Simulation summary

wurtzite copper(I) chloride(10-10) surface (P6_3mc), d_slab = 9.7 Å / GGA-PBEsol / nearest-neighbor distance averaged over all atoms 2.261 Å / distance between the top and bottom atomic planes of the slab 7.790 Å / shortest interatomic distance 2.237 Å
tetragonal magnesium oxide (MgO) (P4_2/mnm), copper incorporated on the magnesium sublattice (CuMg), substituted fraction x = 1/16 / DFT-LDA / net spin magnetization integrated over the cell 1 Bohr magnetons / highest spin moment of any atom 0.595 Bohr magnetons
hexagonal molybdenum diboride (MoB2) (P6_3/mmc), carbon incorporated on the boron sublattice (CB) (site 2 of 3), 12.5% C-doped / r²SCAN / N(E) within ~0.4 eV of E_F 0.399 states/eV per atom
tetragonal ordered Ta0.5Nb0.5Ru (P4/mmm) / r²SCAN (remark: without LO-TO splitting) / highest Γ-point phonon frequency 209 cm^-1
monoclinic intermetallic CoAgCu (P2_1/m) / MACE-MPA-0 (machine-learned potential) / frequency of the lowest Γ-point optical mode (negative values denote imaginary frequencies) 70.05 cm^-1
Ge3Sb2Se3Te3 (Cm) / r²SCAN / effective mass of electrons 0.19 m0
orthorhombic zirconium platinum germanide ZrPtGe2(100) surface (Pmn2_1), d_slab = 6.1 Å / GGA-PBE / theoretical band gap 0.00 eV
trigonal Mo3NbS7Se (P3m1), neutral antisite niobium on the molybdenum sublattice (NbMo) (site 2 of 3), 36 atoms per supercell / PBE+D3(BJ) (remark: doubtful) / N(E) within ~0.4 eV of E_F 0.282 states/eV per atom
In5AlP6 (Pm) / optB88-vdW / effective mass of electrons 0.07 m0
cubic lead germanide PbGe (F-43m) / PET-OMat-S (machine-learned potential) / formation energy per atom 0.25 eV per atom
matlockite-type bismuth oxide iodide, two-dimensional structure, layer number N = 1 / LAK / theoretical band gap 2.11 eV; vs experiment: bulk BiOI (matlockite, P4/nmm): band gap = 1.74 eV (indirect)
rhombohedral titanium(III) oxide (Ti2O3) (R-3c), (0001) face, d_slab = 4.6 Å / DFT-LDA / work function 3.64 eV; vs experiment: Ti2O3 (R-3c): work function = 3.9 eV (single crystal, (10-12) face, UHV cleaved)
trigonal Cd3S2Te (P-3m1) / MACE-MPA-0 (machine-learned potential) / volume 23.4 Å³ per atom
trigonal Cd2MgS2Se(11-20) surface (P3m1), d_slab = 8.4 Å / GGA-PBE / ionization potential (IP) 6.12 eV
orthorhombic ordered Sn0.25Si0.5Ge0.25O2 (Pmmm) / GGA-PBE / formation energy per atom -1.82 eV per atom
ordered BiBr1.5Cl1.5, two-dimensional structure / WC (remark: doubtful) / ionization potential (IP) 7.56 eV
Mg2Zn2Cd2SSe5 (P3m1) / r²SCAN+rVV10 / theoretical band gap 1.57 eV
cubic ordered MgTe0.25Se0.75 (P-43m) / HSE06@PBE / theoretical band gap 2.89 eV
hexagonal tantalum niobium vanadium nitride TaNbVN3 (P-6) / GGA-PBEsol / volume 10.5 Å³ per atom
Si2CGe (P-4m2), (100) surface, 15.6 Å film / GGA-PBEsol / surface energy per unit area 0.49 J m-2
rosiaite (lead metaantimonate) / GGA-PBE / bulk modulus B 90 GPa
titanium monosilicide (TiSi), (010) surface slab, approx. thickness 9 Å, C instead of the outermost Si / GGA-PBE / nearest-neighbor distance averaged over all atoms 2.139 Å / vertical distance between the top and bottom atoms 6.778 Å / nearest-neighbour separation between a substitutional atom and the host film 1.947 Å
aluminum nitride (AlN), (110) surface slab, approx. thickness 11 Å, B instead of the outermost Al / GGA-PBE / electron affinity (EA) 5.40 eV
trigonal AlBN2 (P3m1) / GGA-PBE / volume 8.4 Å³ per atom
monoclinic ordered BiSbSe0.5Te2.5 (Pm), two-dimensional structure, layer number N = 1 / PBE+D3(BJ) / formation energy per atom -0.12 eV per atom
eta-carbide-type Pd2Zr4O, fluorine incorporated on the oxygen sublattice (FO), substituted fraction x = 1/4 / RPBE / N(E) within ~0.4 eV of E_F 1.009 states/eV per atom
trigonal WNbS3Se (P3m1), bismuth incorporated on the niobium sublattice (BiNb), substituted fraction x = 1/4 / DFT-LDA (remark: doubtful: it includes the strain energy of another functional's geometry) / substitutional energy 5.24 eV
Si3GeO8 (C2) / GGA-PBEsol / formation energy per atom -2.58 eV per atom
GaNbC2 (P63mc), (10-10) surface, 8.9 Å film / GGA-PBEsol (remark: doubtful: it includes the strain energy of another functional's geometry) / surface energy per unit area 1.84 J m-2
Zr2N (P42/mnm), (001) surface, 8.2 Å film / DFT-LDA (remark: doubtful: it includes the strain energy of another functional's geometry) / surface energy per unit area 2.71 J m-2
L10 NiFe (P4/mmm) / DFT-LDA / net spin moment 1.52 μ_B/atom; vs experiment: Fe0.5Ni0.5 (alloy, Fm-3m): saturation moment per atom = 1.56 μB (single crystal, 300 K, disordered, volume magnetization)
w-boron nitride(10-10) surface, d_slab = 6.6 Å / non-SCC DFTB+LJ (tight binding) / surface energy per unit area -1.95 J m-2